Q: What does HSE06+D3 give for clinopyroxene CrLiGe2O6 (P21/c)?
A: The calculated minimum direct band gap is 4.96 eV.

Task: estimate the vdW-DF2 result for CaC2 (I4/mmm).
Answer: calculated minimum direct band gap 2.65 eV

Q: What does MS2 give for Ba2B6O13H4 (P21)?
A: The calculated minimum direct band gap is 5.83 eV.

In the lab, Rh2O3 (III, Pbca) shows a band gap of 1.2 eV.
Task: estimate the LC-ωPBE result for α-Rh2O3 (single point on the r2SCAN geometry).
Answer: calculated minimum direct band gap 8.48 eV